Computed values

| compound | symmetry | system | method | remark | result | measured |
|---|---|---|---|---|---|---|
| PtPdNi2Ge4 | Pm | - | DFT-PBEsol | - | density of states within about 0.2 eV of the Fermi energy 0.315 states/eV per atom | - |
| MoW3N4 | Pmm2, #25 | +1.6% biaxial strain in the (100) plane | DFT-PBE | - | density of states within about 0.2 eV of the Fermi energy 0.530 states/eV per atom; strain energy per atom 11.07 meV per atom; mean in-plane stress (negative in compression) 10.10 GPa | - |
| ZnC6 | P6/mmm, #191 | on the lattice of AgC6 | DFT (LDA) | doubtful: it relaxed to a cell whose proportions differ from the given one's by over 8% | density of states within about 0.2 eV of the Fermi energy 0.068 states/eV per atom | - |
| MnP-type CrP | Pnma | +0.75% biaxial strain in the (001) plane | DFT-PBE | - | density of states within about 0.2 eV of the Fermi energy 0.807 states/eV per atom | - |
| VZrHfN3 | Imm2, #44 | +2% biaxial strain in the (001) plane | DFT-PBEsol | - | density of states within about 0.2 eV of the Fermi energy 0.466 states/eV per atom; electron spin polarization in an energy window around EF 23.08 %; maximum atom-resolved spin moment 1.280 μB; strain energy per atom 12.46 meV per atom; mean in-plane stress (negative in compression) 9.298 GPa | - |
| BiCu | P6_3/mmc, #194 | +1.2% uniaxial strain along [1-100] | DFT-PBE | - | density of states within about 0.2 eV of the Fermi energy 0.420 states/eV per atom; avg. Fermi velocity vF 8.518 10⁵ m/s; strain energy per atom 0.522 meV per atom; uniaxial stress σ (positive in tension) 0.685 GPa | - |
| TaC | P-62m | on the lattice of TaN | DFT (LDA) | - | density of states within about 0.2 eV of the Fermi energy 0.671 states/eV per atom; Voigt–Reuss–Hill shear modulus 65.82 GPa; aggregate Young's modulus Y (VRH) 186.3 GPa; elastic stiffness constant C11 369.8 GPa; elastic stiffness constant C12 336.6 GPa; elastic stiffness constant C13 336.7 GPa | unstrained TaC (B1, Fm-3m): shear modulus 220 GPa (300 K); unstrained TaC (Fm-3m): Young's modulus 560 GPa |
| Nb2SSe3 | P3m1, #156 | - | DFT-PBEsol | - | density of states within about 0.2 eV of the Fermi energy 0.913 states/eV per atom | - |
| In3BP4 | Pmmm, #47 | - | DFT-PBEsol | - | density of states within about 0.2 eV of the Fermi energy 0.452 states/eV per atom | - |
| NbVN2 | P3m1 | -1% uniaxial strain along [1-100] | DFT-PBE | doubtful: the average over energy may be far from the value at the Fermi level itself, and can even change the other way | density of states within about 0.2 eV of the Fermi energy 0.548 states/eV per atom | - |
| InAu2 | Amm2, #38 | -3% biaxial strain in the (001) plane | DFT-PBE | - | density of states within about 0.2 eV of the Fermi energy 0.275 states/eV per atom; mean in-plane stress (negative in compression) -2.703 GPa | - |
| NiCo2Fe | P2/m, #10 | - | WC | - | density of states within about 0.2 eV of the Fermi energy 0.875 states/eV per atom; avg. Fermi velocity vF 2.974 10⁵ m/s; electron spin polarization in an energy window around EF -56.08 %; maximum atom-resolved spin moment 2.545 μB | - |